Computed values

compound & symmetry & system & method & result \\
\hline
(100)-oriented Eu3GaO surface & I4/mcm & - & RPBE & ΔE_ads of undissociated N2 at the RPBE level -0.37 eV \\
PdAlF7 & C222_1 & - & r2SCAN meta-GGA & net spin moment 0.0 μ_B/atom \\
KLa5C2Cl10 & P2_1/c & H(i) & the study of a defect (r2SCAN+rVV10, against HSE06's band edges) & formation energy of H_i⁺ at the VBM -0.09 eV; defect formation enthalpy at mid-gap EF under the growth conditions most favourable to the defect 1.07 eV \\
MgZr12CdC6Te4 & P-6 & - & r2SCAN meta-GGA & net spin moment 0.0 μ_B/atom \\